Task: estimate the DFT (PBEsol) result for Co5Ag6Au (P3m1) (remark: doubtful: it includes the strain energy of another functional's geometry).
Answer: heat of formation 0.34 eV/atom

Q: What does DFT (PBE) give for IrCoSi4 (P4/mmm)?
A: The heat of formation is -0.47 eV/atom.

Q: What does DFT (PBEsol) give for HfMoTi2O8 (Cmmm)?
A: The heat of formation is -2.86 eV/atom.

Task: estimate the SCAN result for Hf4C3N (R-3m) (remark: doubtful: it includes the strain energy of another functional's geometry).
Answer: heat of formation -1.38 eV/atom

Q: What does PBEsol+D3(BJ) give for CdZn5Te6 (Amm2) (remark: doubtful: it includes the strain energy of another functional's geometry)?
A: The heat of formation is 0.03 eV/atom.

Q: What does DFT (PBEsol) give for Ba2LaAg3O7 (Pmmm)?
A: The heat of formation is -1.65 eV/atom.

Q: What does PET-OMat-S (machine-learned potential) give for WTi3Si4 (Pm)?
A: The heat of formation is -0.59 eV/atom.

Q: What does PBE+U give for CsCr3TaO9 (Pmn2_1)?
A: The heat of formation is -2.35 eV/atom.

Task: estimate the SevenNet-0 (machine-learned potential) result for MnFeCo3Ni3 (R-3m).
Answer: heat of formation -0.02 eV/atom

Q: What does SevenNet-0 (machine-learned potential) give for Li16Sb2N8O (R-3)?
A: The heat of formation is -0.60 eV/atom.

Q: What does r2SCAN meta-GGA give for PdSb2 (C2/c) (remark: doubtful: it includes the strain energy of another functional's geometry)?
A: The heat of formation is -0.26 eV/atom.

Task: estimate the SevenNet-l3i5 (machine-learned potential) result for CaLa2TiO6 (R-3).
Answer: heat of formation -3.28 eV/atom

Q: What does optB88-vdW give for AlNbO4 (P-4m2)?
A: The heat of formation is -2.98 eV/atom.

Task: estimate the DFT (PBEsol) result for InAlPAs (Pmm2).
Answer: heat of formation -0.34 eV/atom

Q: What does DFT (PBEsol) give for TiMo (Pm-3m)?
A: The heat of formation is -0.04 eV/atom.

Q: What does MACE-MPA-0 (machine-learned potential) give for Sc3GaO6 (R3)?
A: The heat of formation is -3.23 eV/atom.